zircon-type HfSiO4, F–P complex (F_O–P_Si), charge -1, spin 1/2, about C1 symmetry, nucleus: O with 1 P at 1.78 Å and 2 Hf at 2.04 to 2.08 Å, 1.78 Å from the atom with the most spin; r²SCAN on HSE06 geometries (remark: this charge is never the stable one; in a test radical the isotropic part was over 25% off the all-electron value); ¹⁷O Fermi contact term -128 MHz; ¹⁷O dipolar hyperfine coupling T (A∥ = a_iso + 2T) -19.8 MHz